First-principles data

We ran r2SCAN on CuSe [P4_2/mmc, no. 131] and found that its density of states within about 0.2 eV of the Fermi level is 0.348 states/eV per atom and its mean Fermi velocity is 7.387 10⁵ m/s.
We ran revTPSS on Ni2OSI2 [Pmm2, no. 25] (in the unit cell of Ni2OSBr2) and found that its density of states within about 0.2 eV of the Fermi level is 0.586 states/eV per atom.
When IrPtCoAl3 [P4mm, no. 99] (-0.8% axial strain in the [100] direction) is calculated with PBEsol, the density of states within about 0.2 eV of the Fermi level is 0.357 states/eV per atom, the energy relative to the unstrained cell is 0.494 meV/atom and the uniaxial stress, positive in tension is -1.728 GPa.
We ran PBEsol on Co2CuAl3 [C2/m, no. 12] and found that its density of states within about 0.2 eV of the Fermi level is 0.628 states/eV per atom, its spin polarisation near the Fermi level is -28.56 % and its largest spin moment on one atom is 0.567 μB.
We ran PBEsol on ordered Ta0.5Nb0.5C [P-6m2, no. 187] and found that its density of states within about 0.2 eV of the Fermi level is 0.447 states/eV per atom.
We ran PBE on WTiO4 [P-4m2, no. 115] and found that its density of states within about 0.2 eV of the Fermi level is 1.085 states/eV per atom, its spin polarisation near the Fermi level is 33.01 % and its largest spin moment on one atom is 0.341 μB.
We ran PBEsol on SrRuO3 [Imma, no. 74] (applied [010]–[100] shear of +3%) and found that its density of states within about 0.2 eV of the Fermi level is 0.489 states/eV per atom, its spin polarisation near the Fermi level is -20.27 %, its largest spin moment on one atom is 0.966 μB, its energy relative to the unstrained cell is 0.382 meV/atom and its shear stress is 0.609 GPa. When unstrained SrRuO3 (perovskite, Pnma) is measured, the ordered moment is 1.4 μB (for Ru, neutron diffraction).
We ran LDA on CrB-type CaSi and found that its density of states within about 0.2 eV of the Fermi level is 0.470 states/eV per atom.